Task: estimate the r²SCAN+rVV10 result for a single W adatom on bare TaC(100).
Answer: minimum adatom–C distance at the TS of the lowest-barrier hop 1.94 angstrom, saddle-point height over the outermost atom of the clean surface, lowest-energy hopping path 1.71 angstrom, Bader charge in the transition state (TS) of the easiest hop 0.19 e and absolute value of the Hirshfeld-projected spin moment on the adatom, easiest-hop TS 0.80 μB

Task: estimate the r²SCAN+rVV10 result for a single Re adatom on graphene (remark: functionals disagree on its spin).
Answer: minimum adatom–C distance at the TS of the lowest-barrier hop 3.44 angstrom, saddle-point height over the outermost atom of the clean surface, lowest-energy hopping path 3.31 angstrom, Bader charge in the transition state (TS) of the easiest hop 0.03 e and absolute value of the Hirshfeld-projected spin moment on the adatom, easiest-hop TS 4.95 μB